Calculations on an unsupported (110) slab of rutile SnO2 (space group P42/mnm) containing 4 cation layers (2×1 surface unit cell, area 43 Å², NH3 adsorbed on both sides, 2 on each) with r²SCAN+rVV10 (remark: not checked against measurements) yield a Δd_1,2/d_bulk (cation layers counted from the surface, average of both surfaces) of 0.2 % and a Δd_2,3/d_bulk (cation layers counted from the surface, average of both surfaces) of 0.0 %.
With r²SCAN+rVV10, we obtain for a free-standing (-111) film of 5 cation layers cut from monoclinic (P21/c) Hf0.5Zr0.5O2 (Hf and Zr in alternate planes, with 4 × (O replaced by NH) on each face per 44 Å² cell) (remark: not checked against measurements) a Δd_1,2/d_bulk (cation layers counted from the surface, average of both surfaces) of -0.6 % and a Δd_2,3/d_bulk (cation layers counted from the surface, average of both surfaces) of 0.3 %.
With r²SCAN+rVV10, we obtain for a Pbcn ZrO2 (111) slab in vacuum (5 cation layers) (hkl in the 5.0 × 5.6 × 5.2 Å cell setting, NH-for-O substitution at 2 per 48 Å² on each face) (remark: not checked against measurements; the Pbcn crystal isn't quite a minimum; it may have no barrier to the lower form; only metastable) a Δd_1,2/d_bulk (cation layers counted from the surface, average of both surfaces) of -0.7 % and a Δd_2,3/d_bulk (cation layers counted from the surface, average of both surfaces) of 1.1 %.
With r²SCAN+rVV10, we obtain for a substrate-free HfO2 film with a thickness of 6 cation layers, cut parallel to the (001) plane of the polar Pca21 crystal (polar axis ∥ c, HF coverage of 1 per 26 Å² cell on each face, face signs from as-cut P) (remark: not checked against measurements; the film left that phase as it relaxed, and what it became depends on the search) an interlayer relaxation between cation layers 1 and 2 relative to the bulk (numbered from the positive polar surface) of 4.0 %, an interlayer relaxation between cation layers 3 and 4 relative to the bulk (numbered from the positive polar surface) of 4.1 %, an interlayer relaxation between cation layers 4 and 5 relative to the bulk (numbered from the positive polar surface) of 4.2 % and an interlayer relaxation between cation layers 5 and 6 relative to the bulk (numbered from the positive polar surface) of 4.3 %.